Crystal & System & Theory & Remark & Result \\
\hline
iodine-passivated Ge(100)-2×1 surface with one iodine atom on each dimer atom & etch step (*Ge)2(*GeI)GeI + H2O(g) → (*Ge)2(*GeI)Ge(OH) + HI(g) (H2O replacing I), lateral cell size: 1.28 nm² & r²SCAN+rVV10 & - & Ge-O distance at the transition state (a bond that the reaction forms) 1.96 Å; I-H distance at the transition state (a bond that the reaction forms) 2.12 Å; oxygen–hydrogen separation in the transition state for the bond that breaks 1.05 Å; germanium–iodine separation in the transition state for the bond that breaks 3.41 Å \\
amorphous phase of In-Ga-Zn-O with 2:1:2 cation stoichiometry & Ga atom (bonded to 4 O; 3.52 Å from the defect) at interstitial H (charge -1; as H on metal; nearest metals Ga at 1.7 Å, In at 1.8 Å, Zn at 3.0 Å, In at 3.0 Å and Zn at 3.1 Å) & r2SCAN & such values missed their lab check; a learned potential made the glass; usually not the lowest form at this charge; includes a lasting rearrangement of the glass & C_Q (e²qQ/h) of ⁷¹Ga -13.2 MHz; quadrupolar asymmetry parameter ηQ 0.54 \\